| crystal | symmetry | method | lightness in the CIE L*a*b* color space | redness (a*) | b* value | chroma (C*_ab) |
|---|---|---|---|---|---|---|
| Sr4Pd3Si | Pmm2 | r²SCAN | 75 | -4 | 10 | 11 |
| Ti6CuSe2 | P-62m | r²SCAN | 79 | 1 | 4 | 4 |
| Pt2InGa3 | Pmc21 | r²SCAN | 81 | 1 | 3 | 3 |
| CrIr2Zn2 | I4/mmm | r²SCAN | 82 | 0.00 | 2 | 2 |
| ordered Mg7Ga0.5Al0.5 | Amm2 | r²SCAN | 96 | 0.00 | 0.00 | 0.00 |
| CsCl-type LaHg | - | r²SCAN | 86 | -7 | 13 | 15 |
| Au3AlSn | C2/m | r²SCAN | 88 | -1 | 5 | 5 |
| CaSbTe2 | P4/mmm | r²SCAN+rVV10 | 81 | -2 | 13 | 13 |
| MgPtAuZn | I-4m2 | r²SCAN | 81 | 6 | 4 | 8 |
| Ba4SrB3N6 | Im-3m | r²SCAN | 37 | 4 | -8 | 9 |
| SrNiGe2 | R-3m | r²SCAN | 70 | 1 | 6 | 6 |
| VCoRhGe | I-4m2 | r²SCAN | 81 | -1 | -1 | 2 |
| MgRh6Ge3P | P-6m2 | r²SCAN | 76 | -2 | 7 | 8 |
| La3Pt8Bi | R3m | r²SCAN | 78 | 0.00 | -1 | 1 |
| YPt3 | P6_3/mmc | r²SCAN | 78 | 0.00 | -7 | 7 |
| MgZr4Pd | P4/mmm | r²SCAN | 82 | 1 | 1 | 2 |